Simulation summary

ordered W0.5Mo0.5 (Pmmm, #47); PW91; N(E) within ~0.2 eV of EF: 0.524 states/eV per atom
TiTaRuCo (P4mm); PBEsol; N(E) within ~0.2 eV of EF: 0.845 states/eV per atom; average vF: 2.749 10⁵ m/s; spin polarization near EF: 11.34 %; largest local magnetic moment (spin contribution): 1.098 μ_B